Q: What does OFR2 give for monoclinic Zn3PbTeSSe2 [Cm, monoclinic] (remark: doubtful: the cell and its end members may not have kept one structure)?
A: The E_mix (ref. PbZn3S2Se2 and PbZn3Te2Se2, both Cmm2) is -9.455 meV per atom.